[HSE06] KCuZrSe3 (Cmcm), K vacancy: transition level above valence band (0/-1) = 0.00 eV, transition level below conduction band (0/-1) = 1.01 eV
[HSE06] Ca3Al2P4 (C2/c, #15), nickel substitutional on aluminum: transition level above valence band (+1/0) = 0.05 eV, transition level below conduction band (+1/0) = 1.87 eV, transition level above valence band (0/-1) = 0.20 eV, transition level below conduction band (0/-1) = 1.73 eV, transition level above valence band (-1/-2) = 1.20 eV, transition level below conduction band (-1/-2) = 0.73 eV
[PBE0] rutile germania, vacant germanium site (remark: v_Ge(-4) may not be converged; v_Ge can rearrange into a lower defect): transition level above valence band (-3/-4) = 2.42 eV
[HSE06] monoclinic hafnia (P21/c, #14), niobium substitutional on hafnium paired with a carbon substitutional on oxygen: transition level above valence band (-1/-2) = 4.97 eV, transition level below conduction band (-1/-2) = 0.71 eV, transition level above valence band (-2/-3) = 5.48 eV, transition level below conduction band (-2/-3) = 0.21 eV
[r2SCAN with HSE06 band edges] SrCa3Ge2 (Pmc21, #26), interstitial hydrogen: transition level above valence band (+1/-1) = 0.20 eV, transition level below conduction band (+1/-1) = 0.61 eV
[r2SCAN with HSE06 band edges] YSi3N5 (P212121), Al on Si's site, site 4a at 0.04 0.96 0.04 (remark: further charges may be stable): transition level above valence band (0/-1) = 0.98 eV, transition level below conduction band (0/-1) = 4.16 eV
[r2SCAN+rVV10 with HSE06 band edges] RbTi2Br9 (P2/c, #13), vanadium substitutional on titanium: transition level above valence band (+1/0) = 0.61 eV, transition level below conduction band (+1/0) = 2.08 eV, transition level above valence band (0/-1) = 1.75 eV, transition level below conduction band (0/-1) = 0.94 eV
[r2SCAN with HSE06 band edges] RhPSe (P213, #198), fluorine substitutional on selenium (remark: further charges may be stable): transition level above valence band (+1/0) = 1.50 eV, transition level below conduction band (+1/0) = 0.35 eV
[r2SCAN with HSE06 band edges] PtIn6Ge2O9 (Fm-3m, #225), chromium substitutional on platinum: transition level above valence band (+1/0) = 0.70 eV, transition level below conduction band (+1/0) = 1.85 eV, transition level above valence band (0/-1) = 0.90 eV, transition level below conduction band (0/-1) = 1.65 eV
[HSE06] Ca2Al2O5 (Fmmm), Ca on Al's site, site 8g at 0.32 0 0 (remark: further charges may be stable): transition level above valence band (+1/0) = 0.24 eV, transition level below conduction band (+1/0) = 4.92 eV, transition level above valence band (0/-1) = 0.69 eV, transition level below conduction band (0/-1) = 4.47 eV
[r2SCAN with HSE06 band edges] Rb4Mg3H10 (Cmce, #64), scandium substitutional on magnesium, Wyckoff position 8f (0, 0.12, 0.84): transition level above valence band (+1/0) = 2.86 eV, transition level below conduction band (+1/0) = 1.60 eV, transition level above valence band (0/-1) = 4.19 eV, transition level below conduction band (0/-1) = 0.28 eV
[PBE0] alpha-quartz SiO2 (P3221), Al on Si's site next to Mg on Si's site (remark: the host may rearrange around Al_Si–Mg_Si(0)): transition level above valence band (0/-1) = 2.76 eV
[r2SCAN+rVV10 with HSE06 band edges] Cd3ZnTe4 (P-43m), Cd vacancy: transition level above valence band (-1/-2) = 0.54 eV, transition level below conduction band (-1/-2) = 1.17 eV
[r2SCAN+rVV10 with HSE06 band edges] CuAu-I ordered InGaAs2, oxygen substitutional on arsenic: transition level above valence band (+1/-1) = 0.51 eV, transition level below conduction band (+1/-1) = 0.19 eV
[r2SCAN+rVV10 with HSE06 band edges] CuIn3P2Te2 (P-4m2, #115), tellurium antisite on the phosphorus site: transition level above valence band (+1/0) = 0.80 eV, transition level below conduction band (+1/0) = 0.01 eV
[r2SCAN with HSE06 band edges] skutterudite Co2Ge3Te3 (R-3, #148), nitrogen substitutional on tellurium, Wyckoff position 18f (0.05, 0.6, 0.6) (remark: further charges may be stable): transition level above valence band (+3/0) = 0.13 eV, transition level below conduction band (+3/0) = 0.97 eV, transition level above valence band (0/-1) = 0.64 eV, transition level below conduction band (0/-1) = 0.46 eV
[DD-RSH-CAM] Ge8Se7S (P-1, #2), vacant selenium site, site multiplicity 2, Wyckoff letter i, coordinates 0.39, 0.41, 0.65 (remark: further charges may be stable): transition level above valence band (+2/0) = 0.57 eV, transition level below conduction band (+2/0) = 0.84 eV
[r2SCAN with HSE06 band edges] sulvanite-type copper vanadium selenide, vanadium antisite on the copper site (remark: further charges may be stable): transition level above valence band (+1/0) = 0.70 eV, transition level below conduction band (+1/0) = 1.03 eV, transition level above valence band (0/-1) = 1.40 eV, transition level below conduction band (0/-1) = 0.34 eV
[DD-RSH-CAM] MgCd2ZnTe4 (I-4, #82), nitrogen substitutional on tellurium: transition level above valence band (+1/0) = 0.17 eV, transition level below conduction band (+1/0) = 2.45 eV, transition level above valence band (0/-1) = 0.49 eV, transition level below conduction band (0/-1) = 2.13 eV
[PBE0] α-aluminum oxide, silicon substitutional on aluminum: transition level above valence band (+1/-1) = 7.43 eV
[DD-RSH-CAM] hexagonal magnesium boron nitride, lithium substitutional on magnesium, 4f site at (1/3, 2/3, 0.12) (remark: further charges may be stable): transition level above valence band (0/-1) = 1.66 eV, transition level below conduction band (0/-1) = 1.88 eV
[HSE06] beta-NaFeO2-type cadmium germanium nitride, indium substitutional on cadmium: transition level above valence band (+1/0) = 2.25 eV, transition level below conduction band (+1/0) = 0.02 eV
[DD-RSH-CAM] CuInSeS (Cc), N on S's site: transition level above valence band (0/-1) = 0.94 eV, transition level below conduction band (0/-1) = 0.44 eV
[HSE06] c-boron nitride, oxygen substitutional on nitrogen paired with a carbon substitutional on boron: transition level above valence band (+2/+1) = 1.85 eV, transition level below conduction band (+2/+1) = 3.94 eV, transition level above valence band (+1/0) = 4.15 eV, transition level below conduction band (+1/0) = 1.64 eV, transition level above valence band (0/-1) = 5.65 eV, transition level below conduction band (0/-1) = 0.14 eV
[r2SCAN+rVV10 with HSE06 band edges] rock-salt barium sulfide (Fm-3m, #225), europium substitutional on barium (remark: further charges may be stable): transition level above valence band (+1/0) = 1.27 eV, transition level below conduction band (+1/0) = 1.85 eV
[HSE06] wurtzite AlN (P63mc), O on N's site next to interstitial N (remark: O_N–N_i(-2) has rearranged away from the named sites): transition level above valence band (0/-2) = 3.33 eV, transition level below conduction band (0/-2) = 2.27 eV
[r2SCAN with HSE06 band edges] Ba2CaPd3O6 (Fmmm), La on Ba's site, site 8f at 0.25 0.25 0.25 (remark: further charges may be stable): transition level above valence band (+1/0) = 1.98 eV, transition level below conduction band (+1/0) = 1.08 eV
[r2SCAN] monoclinic ZrO2 (P21/c), Ca on Zr's site (remark: the host may rearrange around Ca_Zr(0)): transition level above valence band (0/-2) = 0.49 eV
[DD-RSH-CAM] MgSnAsP (I212121, #24), vacant magnesium site: transition level above valence band (+2/+1) = 0.58 eV, transition level below conduction band (+2/+1) = 1.28 eV, transition level above valence band (+1/0) = 0.79 eV, transition level below conduction band (+1/0) = 1.07 eV, transition level above valence band (0/-2) = 0.94 eV, transition level below conduction band (0/-2) = 0.92 eV
[PBE0] disilicon dinitride oxide (Cmc21, #36), phosphorus substitutional on silicon paired with a phosphorus substitutional on silicon (remark: some electrons of P_Si–P_Si(-4) may be the host's own; P_Si–P_Si(-4) may not be converged): transition level above valence band (-2/-4) = 6.69 eV
[r2SCAN with HSE06 band edges] PKU-5 (Al4B6O15), Al on B's site, site 9b at 0.2 0.14 0.66 (remark: further charges may be stable): transition level above valence band (0/-2) = 6.17 eV, transition level below conduction band (0/-2) = 1.59 eV
[r2SCAN with HSE06 band edges] P2Te2O9 (Cc, #9), interstitial hydrogen: transition level above valence band (+1/-1) = 3.61 eV, transition level below conduction band (+1/-1) = 1.46 eV